Calculated properties

Within LDA, Ga2In4PtLa (space group P4/mmm) (under biaxial strain of +3% in the (001) plane) is found to have a computed band gap of 0.00 eV.
Hf2P3 (space group Cmcm) was studied in PBEsol, where its computed band gap equals 0.00 eV.